First-principles data

[rev-vdW-DF2] one Cu-for-Al substitution 4.0 Å deep in Al3Ta(110) with Al termination: height h of Cu above the top atoms of the bare surface = -3.93 angstrom, distance of Cu from the ideal lattice position = 0.04 angstrom, shortest Cu–Ta distance = 2.71 angstrom, shortest Cu–Al distance = 2.77 angstrom, net charge on copper (Bader partitioning) = -0.71 e, maximal displacement magnitude among host atoms = 0.06 angstrom
[HSE06 on r2SCAN+rVV10 geometries] germanium-doped tetragonal Hf0.5Zr0.5O2 (P42/nmc) with 6.25% of cation sites taken by Ge and 3.12% of O sites empty without charge compensation, fully relaxed, single Hf15Zr15Ge2O62 SQS (remark: not checked against measurements): theoretical bandgap (counting any defect levels) = 4.0 eV
[r2SCAN+rVV10//rev-vdW-DF2] CH3N(CH3)CH2CN(CH2)CH3 adsorbed on Al/Co-terminated CoAl(110) (remark: the same calculation in rev-vdW-DF2 missed its lab check; the slab's lower magnetic state isn't used): formation energy relative to CH4(g), NH3(g) and H2(g) = 5.80 eV
[B2GP-PLYP-D3(BJ)//ωB97X-D3(BJ)] gaseous NiF3⁺, quintet, cation of: nickel trifluoride (remark: the triplet is spin-contaminated, so the true gap may differ much; a ground state's spin is unsure): triplet–quintet electronic energy gap, E(triplet) − E(quintet) = -0.13 eV
[a mean-field microkinetic model on rev-vdW-DF2 (worse than guessing on published processes)] NiSi film grown by thermal ALD from sequential Ni(CH2CHCH2)2 and SiH2I2 exposures, in that order, on Ni/Si-terminated NiSi(111), doses: 10 Pa for 2 s then 100 Pa for 10 s, with 5 s purges (remark: this model missed its lab check; growth from the precursor alone may be false; the model has no sink for the precursor's carbon, so any that stays limits growth; some by-products' volatility is assumed; no growth of NiSi, with solid C favoured; that may be false, as this functional puts deposition too far uphill; not yet steady): net GPC (Ni, 200 °C) = 0.051 atoms/nm², net GPC (Si, 200 °C) = 0.064 atoms/nm²
[rev-vdW-DF2//r2SCAN+rVV10] stepped silicon (001)-(2×1) surface, rebonded SB edge structure, all other surface sites capped by H, reaction BH2* + H* → BH* + H2(g) (elimination from an adsorbed fragment; the group's H leaves with the other site's H) at two neighbouring rebonded atoms at a step's foot (Si-BH2 and Si-H), in-plane supercell area 4.73 nm² (remark: not checked against measurements; a state with two lone dangling bonds may have a lower, spin-polarized form; other bonds change too; the initial surface has a lower form; the path's product lies well above the lowest; the surface rearranged as it relaxed): energy of reaction to the separated products = 1.56 eV
[HSE06 on r2SCAN+rVV10 geometries] P21/c HfO2, epitaxially strained to the (011) plane of the polar phase at 0% biaxial strain, in its own lowest-energy orientation (remark: not checked against measurements): top of the occupied states relative to that of the polar orthorhombic Pca2_1 film, anion-aligned = -0.08 eV, conduction-band offset relative to the polar Pca21 film (anion-aligned) = -0.21 eV
[HSE06 (relaxed in HSE06)] one N atom replacing one O atom in amorphous In-Ga oxide (In:Ga atomic ratio 1:5), O site originally coordinated by four Ga atoms at 1.89, 1.93, 2.06 and 2.28 Å (remark: a learned potential made the glass; not checked against measurements, and a related check on crystals missed; one site in one model): (0/-) CTL below the CBM = 1.42 eV, (0/-) CTL above the VBM = 1.75 eV
[r2SCAN+rVV10] hydrogen-terminated 4H-SiC(000-1) surface, reaction SiH2(g) + H* → SiH3* (insertion in a surface bond) at a surface C atom, in-plane supercell area 0.98 nm² (remark: not checked against measurements; a structure isn't fully relaxed): saddle-point energy relative to the separated reactants = -0.06 eV
[r2SCAN-D4//ωB97X-D3(BJ)] gas-phase dissociative ionization e⁻ + ZnEt(SiMe3) → Zn(SiMe3) + C2H5⁺ + 2 e⁻ (remark: not checked against measurements): thermodynamic threshold energy at 0 K = 10.75 eV
[HSE06 on r2SCAN geometries] amorphous multicomponent oxide with In, Ga and Zn cations in a mole ratio of 3:1:2, In atom (bonded to 6 O at 2.12 to 2.27 Å), quenched structure 7, no defects (remark: such values missed their lab check, which had only other elements; a learned potential made the glass; the sign means little, as η is near 1): ¹¹⁵In quadrupolar coupling constant C_Q = -130 MHz
[rev-vdW-DF2] Ti(CH3NCH2)(N(CH3)2) adsorbed on Al-terminated γ-TiAl(110): shortest titanium-titanium bond from adsorbate to surface = 2.58 angstrom, shortest adsorbate-to-substrate Ti–Al bond distance = 2.70 angstrom, shortest adsorbate-to-substrate C–Al bond distance = 2.23 angstrom, shortest adsorbate-to-substrate N–Al bond distance = 1.96 angstrom, adsorbate Ti–C bond length = 2.21 angstrom, longest Ti–N bond in the adsorbed species = 2.11 angstrom
[r2SCAN + Boltzmann transport with electron-phonon scattering] hexagonal SrPtSb [P-6m2, #187] (remark: this method missed its lab check; without dispersion, so weakly bound layers or chains may lie too far apart): ρa(295 K), phonon-limited = 18.3 uOhm cm, electron-phonon resistivity at 295 K along [001] = 109 uOhm cm, electron-phonon resistivity ρe-ph at 295 K (inverse of the orientationally averaged conductivity) = 25.4 uOhm cm, λ_mfp at 295 K, from ρλ/ρe-ph = 5.78 nm
[r2SCAN+rVV10] polar orthorhombic (Pca21) Hf0.5Zr0.5O2 with Ga on 12.5% of the cation sites and compensating vacancies on 3.12% of the O sites, (111) film at 0% biaxial strain, one quasi-random Hf14Zr14Ga4O62 cell, single domain, axis 1 the long one and 3 along the polarization as counted from fluorite (remark: not checked against measurements): C44 = 72 GPa, C55 = 57 GPa, C66 = 86 GPa
[transition-state theory on HSE06-D3(BJ)//r2SCAN+rVV10] amorphous SiO2 surface with an OH density of 4.1 nm⁻², tetrakis(dimethylamido)hafnium adsorbed on a full inhibitor layer of tris(dimethylamino)(methyl)silane (bound by SiMe(NMe2)3 + H* → SiC5H15N2* + C2H7N; 1.4 per nm²), less one molecule per cell,, 1.45 nm² supercell, gas pressure 10 Pa (remark: not checked against measurements; one patch of a glass that a learned potential made; the slab has a lower form; with estimated vibrations): log10 of the equilibrium fractional coverage by the intact molecule at 250 °C, ignoring reactions = -3.3
[HISS] an O vacancy near the interface of orthorhombic Hf0.5Zr0.5O2(100) on amorphous SiO2, 0.4 Å into the orthorhombic Hf0.5Zr0.5O2 from interface 2, at a site bonded to 1 Hf + 1 Zr (remark: one site in one model; the same calculation in HSE06 missed its lab check): spacing of the (q/q−1) and (q+1/q) charge transition levels, U_eff = ε(q/q−1) − ε(q+1/q), at q = +1 = -0.07 eV
[rev-vdW-DF2] β-Si3N4(0001) covered with NH2 (6.0 nm⁻²) and NH (6.0 nm⁻²), band of the antisymmetric N-H stretch of weakly hydrogen-bonded NH2 bonded to Si (the higher in wavenumber of 2 such; one mode per cell) at the reacting site after the step Mo(CO)6 → Mo(CO)5* + CO, 1.5 nm² per periodic cell (remark: not checked against measurements; the product may have lower forms): integrated IR absorption intensity per cell, polarised along the surface normal = 15 km/mol
[HSE06] alpha-Al2O3 [R-3c], interstitial Au, net spin 1 μB at charge 0 and 0 μB at charge -1 (remark: one charge is never the lowest (negative U)): (0/-) CTL above the VBM = 5.43 eV, (0/-) CTL below the CBM = 2.68 eV
[r2SCAN-D4//ωB97X-D3(BJ)] vapor-phase Si2H5Cl splitting into neutral SiH2Cl and SiH3 fragments, parent molecule: chlorodisilane (remark: not checked against measurements): BDE(0 K) = 3.00 eV
[r2SCAN+rVV10//rev-vdW-DF2] CH3C adsorbed on Al-terminated θ-CuAl2(001), slab cell with a surface area of 1.46 nm² (remark: not checked against measurements; the surface itself rearranges; lies above a mixture of thinner and denser layers in rev-vdW-DF2): average formation energy per adsorbate at a coverage of 4.1 nm⁻², relative to gas-phase CH4 and H2 = 1.63 eV, average formation energy per adsorbate at a coverage of 6.2 nm⁻², relative to gas-phase CH4 and H2 = 1.77 eV
[rev-vdW-DF2] substitutional arsenic impurity on a host site 4.6 Å below the stepped (211) face of iridium: height h of As above the top atoms of the bare surface = -4.59 angstrom, distance of As from the ideal lattice position = 0.01 angstrom, shortest As–Ir distance = 2.71 angstrom, net charge on arsenic (Bader partitioning) = 0.37 e, maximal displacement magnitude among host atoms = 0.05 angstrom
[r2SCAN ΔSCF on r2SCAN+rVV10 geometries] pristine (10-10)-oriented slab of wurtzite-phase ZnO, surface Zn atom (bonded to 3 O, and to Cl of the adsorbate; level with the adsorbate-free surface's top heavy atom; one of 4 alike) beside the adsorbed product of the step HfCl4 → HfCl3* + Cl*, 0.75 nm⁻² coverage (remark: its lab check passed, but had no case like this; the product may have lower forms): ΔEB(Zn 2p3/2) relative to the substrate line = 0.41 eV, initial-state contribution to the Zn 2p3/2 core-level shift relative to the substrate peak = 0.37 eV, screening component of the substrate-referenced zinc 2p3/2 binding-energy shift = 0.04 eV
[ωB97M-V//ωB97X-D3(BJ)] gaseous MoCl4(OMe), name: tetrachloro(methoxo)molybdenum: Mo(4d) character of the hole left by vertical ionisation = 60 %, Cl(3p) character of the hole left by vertical ionisation = 37 %, root-mean-square orbital radius r_rms of the electron removed by vertical ionization = 1.7 angstrom
[DD-RSH-CAM] cubic Dy2O3, As_O (remark: a further charge may be stable; this method missed its lab check): highest stable charge state = 5 e, lowest stable defect charge state = -1 e